r2SCAN+DMFT on the frontier bands at 600 K with U = 5.5 eV and J = 0.1 eV run on lithiated spinel TiLiO2, u: 5.5, j: 0.1, bands: r2scan, kelvin: 600 finished: instantaneous on-site magnetic moment along a single axis from dynamical mean-field theory applied to the frontier bands = 1 Bohr magnetons
r2SCAN+DMFT on the frontier bands at 600 K run on Ge2VO6 (P4_2/mnm), bands: r2scan, kelvin: 600 finished: instantaneous on-site magnetic moment along a single axis from dynamical mean-field theory applied to the frontier bands = 1 Bohr magnetons